DFT results

Task: estimate the DFT-r2SCAN result for Li2MgGeO4 in Pmn21.
Answer: electron density-of-states effective mass 0.45 m_0, effective density of states in the conduction band at room temperature 7.6e+18 cm⁻³, energy separation to the next conduction band 2.67 eV, mh* 4.7 m_0, mdh* 5.7 m_0 and Nv at room temperature 3.4e+20 cm⁻³